DFT (PBEsol) run on beta-tin Si [I41/amd], (001) surface, 4.0 Å film finished: mean density of states in a window of roughly ±0.4 eV centred on E_F = 0.440 states/eV per atom
PW91 run on Sr2CaF6 [P-3m1], neutral Cu interstitial defect (Cu_i), 36 atoms per supercell finished: cell spin magnetic moment = 1 μ_B, maximum site-projected spin moment = 0.396 μ_B
HSE06@PBE run on monoclinic AlGaO3 (100) surface [C2/m], 10.4 Å slab finished: EA = 4.0 eV
SevenNet-l3i5+D3(BJ) (machine-learned potential) run on MgZnO2 (11-20) surface [R-3m], 4.6 Å slab finished: specific surface energy = 2.2 J m⁻²
DFT (PBE) run on CoF3 [R-3c], (10-10) surface, 7.4 Å film (remark: not the ground state) finished: specific surface energy = 0.3 J m⁻²
PET-MAD-S 1.6+D3(BJ) (machine-learned potential) run on Hg2SeS [P-4m2], neutral Se monovacancy (V_Se), 32-atom cell, chemical potentials of the pure elements finished: E_f = 1.9 eV
r2SCAN meta-GGA run on GeSi2N4 [Pm], C-for-N substitution (C_N) (site 2 of 8), with 12.5% carbon finished: unit-cell parameter a = 7.900 Å, b-axis lattice constant = 2.937 Å, unit-cell edge length c = 7.865 Å, average distance from the dopant site to its 3 nearest neighbors = 1.865 Å, per-atom volume change ΔV/V_0 = 2.515 %
HSEsol run on LuScSbBi, (11-20)-oriented film, approximately 9 Å thick, with As on the outermost Bi sites finished: calculated smallest direct gap = 1.016 eV